Calculated properties

SevenNet-l3i5 (machine-learned potential) predicts that HfNbCSi (space group R3m) has an elastic constant C44 of 95.28 GPa, a Poisson's ratio (Hill average) of 0.294, a longitudinal speed of sound in a polycrystal of 5.664 km/s, a transverse speed of sound in a polycrystal of 3.058 km/s and an elastic Debye temperature of 413.2 K.

PET-OMAD-S (machine-learned potential) gives Sn₂SbBr (space group P-6m2) (constrained to the Sn₂SbCl lattice) an elastic constant C44 of 29.71 GPa, a Poisson's ratio (Hill average) of 0.386, a longitudinal speed of sound in a polycrystal of 3.184 km/s, a transverse speed of sound in a polycrystal of 1.372 km/s and an elastic Debye temperature of 149.5 K.

PET-OMat-S+D3(BJ) (machine-learned potential) predicts that Mg5Se4Te (space group I-4m2) has an elastic constant C44 of 19.04 GPa, a Poisson's ratio (Hill average) of 0.366, a longitudinal speed of sound in a polycrystal of 4.321 km/s, a transverse speed of sound in a polycrystal of 1.987 km/s and an elastic Debye temperature of 221.7 K.

PET-MAD-S 1.6 (machine-learned potential) gives SrAgSeBr (space group P4/nmm) an elastic constant C44 of 11.96 GPa, a Poisson's ratio (Hill average) of 0.336, a longitudinal speed of sound in a polycrystal of 3.105 km/s, a transverse speed of sound in a polycrystal of 1.542 km/s and an elastic Debye temperature of 173.5 K.

SevenNet-l3i5 (machine-learned potential) gives CoPtNi6 (space group P4/mmm) an elastic constant C44 of 110.6 GPa.

PET-OMat-S (machine-learned potential) gives IrRhAl₂ (space group P4/mmm) an elastic constant C44 of 116.3 GPa, a Poisson's ratio (Hill average) of 0.293, a longitudinal speed of sound in a polycrystal of 5.658 km/s, a transverse speed of sound in a polycrystal of 3.063 km/s and an elastic Debye temperature of 426.4 K.

MACE-MPA-0 (machine-learned potential) predicts that La₄Zr₃O₁₂ (space group R-3) has an elastic constant C44 of 70.80 GPa, a Poisson's ratio (Hill average) of 0.288, a longitudinal speed of sound in a polycrystal of 5.965 km/s, a transverse speed of sound in a polycrystal of 3.253 km/s and an elastic Debye temperature of 447.1 K.

SevenNet-l3i5 (machine-learned potential) gives Co₂CuAl₂ (space group I4/mmm) an elastic constant C44 of 79.44 GPa, a Poisson's ratio (Hill average) of 0.356, a longitudinal speed of sound in a polycrystal of 6.061 km/s, a transverse speed of sound in a polycrystal of 2.864 km/s and an elastic Debye temperature of 414.6 K.

MACE-MPA-0 (machine-learned potential) gives Mn₂NCl (space group P-4m2) an elastic constant C44 of 8.56 GPa, a Poisson's ratio (Hill average) of 0.364, a longitudinal speed of sound in a polycrystal of 4.697 km/s, a transverse speed of sound in a polycrystal of 2.173 km/s and an elastic Debye temperature of 295.4 K.

PET-OMAD-S (machine-learned potential) gives GaBN2 (space group R3m) an elastic constant C44 of 137.3 GPa, a Poisson's ratio (Hill average) of 0.264, a Vickers hardness (empirical estimate) of 20.50 GPa, a longitudinal speed of sound in a polycrystal of 8.973 km/s, a transverse speed of sound in a polycrystal of 5.081 km/s and an elastic Debye temperature of 822.0 K.

r²SCAN gives InAl₂As₃ (space group P3m1) (constrained to the InAl₂Sb₃ lattice) an elastic constant C44 of 25.79 GPa, a Poisson's ratio (Hill average) of -0.015, a longitudinal speed of sound in a polycrystal of 3.897 km/s, a transverse speed of sound in a polycrystal of 2.775 km/s and an elastic Debye temperature of 283.8 K.

SevenNet-0 (machine-learned potential) predicts that Hf₃WC₄ (space group R-3m) has an elastic constant C44 of 156.6 GPa.

SevenNet-0 (machine-learned potential) gives Mg₄GeSnO₈ (space group P3m1) an elastic constant C44 of 36.47 GPa.

PET-OMat-S (machine-learned potential) predicts that Co3Pb2 (space group R-3m) has an elastic constant C44 of 28.75 GPa, a Poisson's ratio (Hill average) of 0.328, a longitudinal speed of sound in a polycrystal of 2.970 km/s, a transverse speed of sound in a polycrystal of 1.501 km/s and an elastic Debye temperature of 194.7 K.

SevenNet-0 (machine-learned potential) gives Pt2Cu3 (space group I4/mmm) (remark: doubtful: it relaxed to a cell whose proportions differ from the given one's by over 8%) an elastic constant C44 of 58.43 GPa.

PET-OMat-S+D3(BJ) (machine-learned potential) predicts that Ga8Se5S3 (space group P3m1) has an elastic constant C44 of 10.18 GPa.

SevenNet-l3i5 (machine-learned potential) gives CdSc2SnO6 (space group P-6m2) an elastic constant C44 of 46.81 GPa, a Poisson's ratio (Hill average) of 0.394, a longitudinal speed of sound in a polycrystal of 5.683 km/s, a transverse speed of sound in a polycrystal of 2.376 km/s and an elastic Debye temperature of 335.1 K.

SevenNet-l3i5 (machine-learned potential) predicts that MgZnSi₂O₆ (space group R3) has an elastic constant C44 of 58.41 GPa, a Poisson's ratio (Hill average) of 0.288, a longitudinal speed of sound in a polycrystal of 8.391 km/s, a transverse speed of sound in a polycrystal of 4.576 km/s and an elastic Debye temperature of 725.5 K.

In the lab, C (cubic, Fd-3m) shows a longitudinal speed of sound of 18.2 km/s. In the lab, C (diamond, Fd-3m) shows a Poisson's ratio of 0.07 (CVD), a Knoop hardness of 7000 kgf/mm² (natural), a transverse speed of sound of 12.8 km/s and a Debye temperature of 2240 K (0 K). PET-OMAD-S (machine-learned potential) gives 4H-C an elastic constant C44 of 438.5 GPa, a Poisson's ratio (Hill average) of 0.088, a Vickers hardness (empirical estimate) of 73.04 GPa, a longitudinal speed of sound in a polycrystal of 17.39 km/s, a transverse speed of sound in a polycrystal of 11.68 km/s and an elastic Debye temperature of 2136 K.

PET-OMAD-S (machine-learned potential) predicts that Mg₄AlSb (space group R-3m) has an elastic constant C44 of 24.43 GPa, a Poisson's ratio (Hill average) of 0.245, a longitudinal speed of sound in a polycrystal of 5.198 km/s, a transverse speed of sound in a polycrystal of 3.022 km/s and an elastic Debye temperature of 342.1 K.

MACE-MPA-0 (machine-learned potential) predicts that Au₄CuAl₅ (space group P-6m2) (remark: doubtful: it relaxed to a cell whose proportions differ from the given one's by over 8%) has an elastic constant C44 of 34.10 GPa.

PET-OMAD-S (machine-learned potential) gives BaTiAg₂Sb₄ (space group P4mm) an elastic constant C44 of 17.63 GPa.

PET-OMat-S (machine-learned potential) predicts that TiNbMo₂O₁₀ (space group P4mm) has an elastic constant C44 of 35.86 GPa, a Poisson's ratio (Hill average) of 0.254, a longitudinal speed of sound in a polycrystal of 5.223 km/s, a transverse speed of sound in a polycrystal of 3.000 km/s and an elastic Debye temperature of 406.2 K.

r²SCAN gives Co4SiGe3 (space group R3) an elastic constant C44 of 87.51 GPa, a Poisson's ratio (Hill average) of 0.285, a longitudinal speed of sound in a polycrystal of 6.066 km/s, a transverse speed of sound in a polycrystal of 3.326 km/s and an elastic Debye temperature of 487.3 K.